Simulation summary

Q: What does r²SCAN with HSE06 band edges give for Li on Si's site in zinc-blende GeSi (space group F-43m) (in the growth that favours it most, with chemical potentials relative to the elements of -0.6 eV for Li and 0 eV for Si) (remark: an unsure finite-size correction; not checked against measurements)?
A: The defect formation energy at the valence band maximum (q = -3) is 5.09 eV.

Q: What does r²SCAN with HSE06 band edges give for an interstitial silicon atom in cubic yttria (in the growth that favours it most, with chemical potentials relative to the elements of 0 eV for Si) (remark: a lower state may be missing; an unsure finite-size correction; not checked against measurements)?
A: The defect formation energy at the valence band maximum (q = +4) is -10.67 eV and the defect formation energy E^f for a mid-gap Fermi level is 0.64 eV.

Task: estimate the r²SCAN with HSE06 band edges result for an interstitial silicon atom in ScAl7N8 (space group Cm) (an ordered alloy, in the growth that favours it most, with chemical potentials relative to the elements of 0 eV for Si) (remark: a lower state may be missing; an unsure finite-size correction; not checked against measurements).
Answer: defect formation energy at the valence band maximum (q = +2) 0.26 eV

Task: estimate the r²SCAN with HSE06 band edges result for gallium on the zirconium site in HZO (space group P-1) (an ordered alloy, in the growth that favours it most, with chemical potentials relative to the elements of -3.57 eV for Ga and -9.04 eV for Zr) (remark: not checked against measurements).
Answer: defect formation energy at the valence band maximum (q = +1) 1.58 eV, defect formation energy at the valence band maximum (q = -1) 3.56 eV, defect formation energy at the valence band maximum (q = -2) 8.81 eV, defect formation energy at the valence band maximum (q = -3) 14.11 eV and defect formation energy E^f for a mid-gap Fermi level 0.87 eV

Task: estimate the r²SCAN with HSE06 band edges result for an interstitial hydrogen atom in YAl3N4 (space group Cm) (an ordered alloy, in the growth that favours it most, with chemical potentials relative to the elements of -0.71 eV for H) (remark: a lower state may be missing; not checked against measurements).
Answer: defect formation energy at the valence band maximum (q = +1) -1.74 eV, defect formation energy at the valence band maximum (q = -1) 4.21 eV and defect formation energy E^f for a mid-gap Fermi level 0.11 eV

Q: What does r²SCAN with HSE06 band edges + a polaron self-interaction correction give for an interstitial hydrogen atom in rutile (titanium dioxide) (in the growth that favours it most, with chemical potentials relative to the elements of -0.71 eV for H) (remark: not checked against measurements)?
A: The defect formation energy at the valence band maximum (q = 0) is 1.26 eV.

Q: What does r²SCAN with HSE06 band edges give for an interstitial cobalt atom in tetragonal PTO (space group P4mm) (in the growth that favours it most, with chemical potentials relative to the elements of 0 eV for Co) (remark: a lower state may be missing; not checked against measurements)?
A: The defect formation energy at the valence band maximum (q = +3) is -2.77 eV, the defect formation energy at the valence band maximum (q = +2) is -2.03 eV, the defect formation energy at the valence band maximum (q = +1) is -0.31 eV and the defect formation energy E^f for a mid-gap Fermi level is 1.02 eV.

Q: What does r²SCAN with HSE06 band edges give for ruthenium on the zirconium site in ferroelectric orthorhombic zirconium dioxide (in the growth that favours it most, with chemical potentials relative to the elements of 0 eV for Ru and -7.6 eV for Zr) (remark: not converged with the cell's size; not checked against measurements)?
A: The defect formation energy at the valence band maximum (q = +4) is -2.50 eV.

Task: estimate the r²SCAN with HSE06 band edges + a hydrogenic model with r²SCAN's band mass result for germanium on the gallium site in cubic gallium arsenide (in the growth that favours it most, with chemical potentials relative to the elements of -0.05 eV for Ge and -0.84 eV for Ga) (remark: not checked against measurements).
Answer: defect formation energy at the valence band maximum (q = 0) 1.03 eV

Q: What does HSE06 give for rhodium on the lanthanum site in hexagonal lanthana (space group P-3m1) (with the pure elements as reservoirs) (remark: a hybrid suits this metal reservoir poorly; not checked against measurements)?
A: The defect formation energy at the valence band maximum (q = -2) is 13.23 eV and the defect formation energy at the valence band maximum (q = -4) is 21.54 eV.

Q: What does r²SCAN+rVV10 with HSE06 band edges give for an interstitial tantalum atom in aluminum antimonide (space group F-43m) (in the growth that favours it most, with chemical potentials relative to the elements of -0.37 eV for Ta) (remark: a lower state may be missing; not checked against measurements)?
A: The defect formation energy at the valence band maximum (q = +2) is 2.14 eV, the defect formation energy at the valence band maximum (q = +1) is 2.80 eV, the defect formation energy at the valence band maximum (q = 0) is 3.86 eV, the defect formation energy at the valence band maximum (q = -1) is 5.29 eV and the defect formation energy E^f for a mid-gap Fermi level is 3.68 eV.

Q: What does r²SCAN with HSE06 band edges give for gold on the carbon site in 3C-silicon carbide (in the growth that favours it most, with chemical potentials relative to the elements of -0.02 eV for Au and -0.59 eV for C) (remark: not converged with the cell's size; an unsure finite-size correction; not checked against measurements)?
A: The defect formation energy at the valence band maximum (q = +3) is 1.44 eV.

Task: estimate the r²SCAN with HSE06 band edges result for tungsten on the aluminum site in CuAu-I GaAlAs2 (an ordered alloy, in the growth that favours it most, with chemical potentials relative to the elements of 0 eV for W and -1.09 eV for Al) (remark: not checked against measurements).
Answer: defect formation energy at the valence band maximum (q = +3) 2.34 eV, defect formation energy at the valence band maximum (q = +2) 1.91 eV, defect formation energy at the valence band maximum (q = +1) 1.76 eV, defect formation energy at the valence band maximum (q = 0) 2.86 eV, defect formation energy at the valence band maximum (q = -1) 4.49 eV and defect formation energy at the valence band maximum (q = -2) 6.89 eV

Q: What does r²SCAN with HSE06 band edges give for interstitial F in α-TeO2 (space group P41212) (in the growth that favours it most, with chemical potentials relative to the elements of -2.67 eV for F) (remark: a lower state may be missing; not checked against measurements)?
A: The defect formation energy at the valence band maximum (q = +1) is 0.49 eV, the defect formation energy at the valence band maximum (q = -1) is 3.42 eV and the defect formation energy E^f for a mid-gap Fermi level is 1.33 eV.

Task: estimate the r²SCAN+rVV10 with HSE06 band edges result for ruthenium on the cadmium site in hexagonal cadmium sulphide (in the growth that favours it most, with chemical potentials relative to the elements of 0 eV for Ru and -0.46 eV for Cd) (remark: not checked against measurements).
Answer: defect formation energy at the valence band maximum (q = +2) 0.58 eV, defect formation energy at the valence band maximum (q = +1) 1.38 eV, defect formation energy at the valence band maximum (q = 0) 2.66 eV, defect formation energy at the valence band maximum (q = -1) 4.87 eV and defect formation energy E^f for a mid-gap Fermi level 2.50 eV

Q: What does r²SCAN+rVV10 with HSE06 band edges give for tin on the tungsten site in 2H-tungsten diselenide (in the growth that favours it most, with chemical potentials relative to the elements of -0.58 eV for Sn and -1.09 eV for W) (remark: not checked against measurements)?
A: The defect formation energy at the valence band maximum (q = +1) is 3.55 eV, the defect formation energy at the valence band maximum (q = 0) is 3.67 eV, the defect formation energy at the valence band maximum (q = -1) is 4.24 eV, the defect formation energy at the valence band maximum (q = -2) is 5.31 eV and the defect formation energy E^f for a mid-gap Fermi level is 3.49 eV.